DFT (PBE) predicts that ordered Al0.5Ga0.5Sb [No. 156] (remark: doubtful: the cell and its end members may not have kept one structure) has an E_mix (ref. AlSb and GaSb, both P63mc) of 2.544 meV/atom.